First-principles data

We ran RPBE on C at the asymmetric 52.2° grain boundary (3 -4 0)/(2 -11 10) (Σ75) in fcc Cu (lowest arrangement found, 8.34 solute atoms per nm²) (remark: not checked against measurements; the solute changed the boundary's structure; a lower structure may exist) and found that its mean solute segregation energy relative to the most stable bulk Cu site (negative for binding) is -1.27 eV.